With HSE06-D3(BJ)//r2SCAN+rVV10, we obtain for the reaction [C3H7O]* + Hf(NMe2)4 → NMe2* + [C3H7O]Hf(NMe2)3 (Hf(NMe2)4 = tetrakis(dimethylamido)hafnium) at a full inhibitor layer of isopropanol (bound by iPrOH + OH* → C3H7O* + H2O; 5.0 per nm²), less one molecule per cell, on amorphous HfO2 with 6.7 OH per nm² (1.19 nm² cell) (remark: not checked against measurements; an unconfirmed saddle; one patch of a glass that a learned potential made) an apparent barrier (transition state vs. separated reactants) of 2.31 eV and an activation barrier from the adsorbed state of 3.06 eV. With r2SCAN+rVV10, we obtain for the reaction [C6H5N]H* + Ru(EtCp)2 → [C6H5N]Ru(EtCp)* + EtCpH (Ru(EtCp)2 = bis(ethylcyclopentadienyl)ruthenium) at a full inhibitor layer of aniline (bound by aniline → C6H6N* + H*; 1.4 per nm²) on dried non-crystalline SiO2 featuring exposed, strained Si sites and free OH groups at an areal density of 1.4 nm⁻² (1.45 nm² cell) (remark: one patch of a glass that a learned potential made; the slab has a lower form) a Bader atomic charge of the N atom taking part in the reaction, at the transition state of -1.60 e, a Bader atomic charge of the H atom taking part in the reaction, at the transition state of 0.34 e, a Bader atomic charge of the Ru atom taking part in the reaction, at the transition state of 0.74 e and a Bader atomic charge of the C atom taking part in the reaction, at the transition state of -0.17 e. Calculations on the reaction HfCp2Me2 → C12H15Hf* + H* (by C-H scission; HfCp2Me2 = bis(cyclopentadienyl)dimethylhafnium) at a full inhibitor layer of (dimethylamino)trimethylsilane (bound by SiMe3(NMe2) → SiC5H14N* + ½ H2; 1.9 per nm²) on Ru (0001), bare (1.57 nm² cell, gas at 10 Pa) with transition-state theory on optB88-vdW//r2SCAN+rVV10 (remark: not checked against measurements; assumes that the H is carried off; the inhibitors move aside, over an unknown barrier; with estimated vibrations) yield a log10 of the net turnover frequency in s⁻¹ at 150 °C, neglecting competing reactions of -0.4, a log10 of the net turnover frequency in s⁻¹ at 250 °C, neglecting competing reactions of -1.0 and a log10 of the net turnover frequency in s⁻¹ at 350 °C, neglecting competing reactions of -1.4. Calculations on the reaction O-H* + MoCl5 → O-MoCl4* + HCl at a full inhibitor layer of (dimethylamino)trimethylsilane (bound by SiMe3(NMe2) + H* → SiC3H9* + C2H7N; 2.7 per nm²), less one molecule per cell, on amorphous MoO3 with 4.1 OH per nm² (a model of molybdenum's native oxide) (1.46 nm² cell) with r2SCAN+rVV10 (remark: not checked against measurements; from a constrained structure, not a true saddle; one patch of a glass that a learned potential made; the products lie above the transition state) yield an apparent barrier (transition state vs. separated reactants) of -0.54 eV and a change in transition-state energy due to the inhibitor (inhibited − uninhibited, most favorable site on each) of -0.24 eV. Calculations on the reaction Ru(tmm)(CO)3 → Ru(tmm)(CO)2* + CO* (Ru(tmm)(CO)3 = tricarbonyl(trimethylenemethane)ruthenium) at a full inhibitor layer of 1,3-diisopropylimidazol-2-ylidene (bound by IiPr → IiPr*; 1.3 per nm²) on bare Cu(111) (1.48 nm² cell) with rev-vdW-DF2//r2SCAN+rVV10 (remark: not checked against measurements; the inhibitors move aside, over an unknown barrier) yield a reaction energy before product desorption, relative to the separated reactants of -0.05 eV. With transition-state theory on optB88-vdW//r2SCAN+rVV10, we obtain for the reaction Ru(C5H5)* + H2 → RuH(C5H5)* + H* (with that H on an atom that held the fragment) on amorphous Al2O3 with 7.2 OH per nm², carrying the product of O-H* + RuCp2 → O-Ru(C5H5)* + CpH (1.11 nm² cell, gas at 10 Pa) (remark: not checked against measurements; a bond of the adsorbed molecule is much longer than in the gas; one patch of a glass that a learned potential made; the slab has a lower form) a k_B T² d ln k/dT for the reaction from the adsorbed state at 250 °C of 0.98 eV, a log10(k/s⁻¹) from the adsorbed state at 250 °C of 3.8 and a lg(r_f / s⁻¹) per site, reverse reaction excluded, T = 250 °C of -6.5. With transition-state theory on r2SCAN+rVV10, we obtain for MoCl5 adsorbed on a full inhibitor layer of butanethiol (bound by BuSH → C4H9S* + ½ H2; 5.0 per nm²) on Mo(110), with half a layer of O in threefold hollows (2×1) (1.82 nm² cell, gas at 10 Pa) (remark: not checked against measurements; each molecule is taken to wait as the bound ion; the adsorbed precursor is ionized, so this holds only at about one per cell; with estimated vibrations) a log10 θ_eq of the intact molecule at 400 °C, neglecting reactions of -1.6. Calculations on the reaction Ru(acac)3 → C15H20O6Ru* + H* (by C-H scission; Ru(acac)3 = tris(acetylacetonato)ruthenium) on disordered RuO2 layer on Ru(0001), with 3.8 OH per nm² (a model of ruthenium's native oxide) (1.57 nm² cell) with rev-vdW-DF2//r2SCAN+rVV10 (remark: not checked against measurements; a product has no bond to the surface, and might desorb; its electronic state is in doubt; one patch of a glass that a learned potential made) yield an energy change from isolated reactants to adsorbed products, surface annealed of -0.78 eV. With r2SCAN+rVV10, we obtain for HfCl4 adsorbed on a full inhibitor layer of butylphosphonic acid (bound by BuPO3H2 → PC4H10O3* + ½ H2; 5.2 per nm²), less one molecule per cell, on bare cubic TaN(100), distorted (1.54 nm² cell) (remark: not checked against measurements; the adsorbed precursor has a lower state, perhaps behind a barrier; the ideal slab's distortion is peculiar to this cell; the reference layer relaxed to a lower form) a ΔE_ads for the molecularly adsorbed state (negative = stable) of -0.52 eV. Calculations on the reaction [C4H7O2]* + Ru(tmm)(CO)3 → [C4H7O2]Ru(tmm)(CO)2* + CO (Ru(tmm)(CO)3 = tricarbonyl(trimethylenemethane)ruthenium) at a full inhibitor layer of butanoic acid (bound by nPrCOOH → C4H7O2* + ½ H2; 5.6 per nm²) on clean TiN (100) facet (1.78 nm² cell, gas at 10 Pa) with transition-state theory on optB88-vdW//r2SCAN+rVV10 (remark: not checked against measurements; from a constrained structure, not a true saddle; its electronic state is in doubt; with estimated vibrations) yield a log10(k/s⁻¹) from the adsorbed state at 250 °C of -60.5. With transition-state theory on optB88-vdW//r2SCAN+rVV10, we obtain for the reaction [C2H3O2]* + MoO2(acac)2 → acac* + [C2H3O2]MoO2(acac)* (MoO2(acac)2 = bis(acetylacetonato)dioxomolybdenum) at a full inhibitor layer of acetic acid (bound by AcOH → C2H3O2* + ½ H2; 7.4 per nm²) on W (110), bare (1.48 nm² cell, gas at 10 Pa) (remark: not checked against measurements; a surface atom is drawn up, over an unknown barrier; from a constrained structure, not a true saddle; with estimated vibrations) a log10(k/s⁻¹) from the adsorbed state at 250 °C of -55.1. Calculations on the reaction MoO2Cl2 → MoO2Cl* + Cl* on W-terminated WC(0001), bare (0.88 nm² cell, gas at 10 Pa) with transition-state theory on optB88-vdW//r2SCAN+rVV10 (remark: r2SCAN+rVV10 missed its lab check on sticking probabilities; a lower, reacted state exists; an upper limit; no saddle was found) yield a decadic logarithm of the reaction probability per incident molecule at 250 °C of 0.0. Calculations on the reaction HfCl4 → HfCl3* + Cl* at a full inhibitor layer of butanethiol (bound by BuSH + OH* → C4H9S* + H2O; 5.5 per nm²) on hydroxylated wurtzite ZnO(0001), with 5.6 bridging OH per nm² (1.44 nm² cell) with optB88-vdW//r2SCAN+rVV10 (remark: not checked against measurements; in the adsorbed product the ligand only bridges to the surface; other bonds change too; the polar slab has an unscreened field) yield a reaction energy before product desorption, relative to the separated reactants of 1.79 eV. With transition-state theory on rev-vdW-DF2//r2SCAN+rVV10, we obtain for the reaction O-H* + HfCl4 → O-HfCl3* + HCl at a full inhibitor layer of butylphosphonic acid (bound by BuPO3H2 + OH* → PC4H10O3* + H2O; 1.4 per nm²) on amorphous WO3 with 4.1 × 10¹⁴ OH/cm² (model of W native oxide) (1.46 nm² cell, gas at 10 Pa) (remark: not checked against measurements; one patch of a glass that a learned potential made; with estimated vibrations) a log10 of the net turnover frequency in s⁻¹ at 150 °C, neglecting competing reactions of 1.6, a log10 of the net turnover frequency in s⁻¹ at 250 °C, neglecting competing reactions of 1.2 and a log10 of the net turnover frequency in s⁻¹ at 350 °C, neglecting competing reactions of 1.0.